{"compound": "additional Ar atom in a-Ti35Al15N50", "system": "in one cell, at the highest saddle of the easiest endless path, with nearby atoms Ti 2.32, N 2.44, Al 2.51, N 2.52, N 2.57, Ti 2.59, Al 2.61 Å away", "method": "DFT (r2SCAN)", "remark": "a learned potential made the glass", "imaginary vibrational frequency of Ar in the fixed host, lowest of three modes [cm⁻¹]": 68, "middle of the three Ar normal-mode frequencies in a rigid host [cm⁻¹]": 218, "ν_max of the three Ar modes (host fixed) [cm⁻¹]": 372}